At the HSE level, the (010) surface of AgBiO2 (C2/m) (7.1 Å film) shows an EA of 2.79 eV.
At the SevenNet-l3i5 (machine-learned potential) level, the (11-20) surface of KYF4 (R-3m) (4.0 Å film) shows a surface energy of 0.28 J m⁻².